Computed values

formula, space group, system, functional, result
Ti5HfC3N3, "P4mm, tetragonal", "point defect Va(Hf)^0, 48-atom simulation cell", HSE06, DOS within ~0.4 eV of E_F 0.198 states/eV per atom
HfAuCu4 intermetallic, "F-43m, cubic", -, AM05, DOS within ~0.4 eV of E_F 0.431 states/eV per atom
ZrTiMo2C4 (zirconium titanium molybdenum carbide), "C2/m, monoclinic", -, r2SCAN, computed VBM–CBM gap 0.00 eV
TaIr4Al5 intermetallic, "P4/mmm, tetragonal", "(110)-oriented surface, 8.3 Å slab", SCAN+rVV10, computed VBM–CBM gap 0.00 eV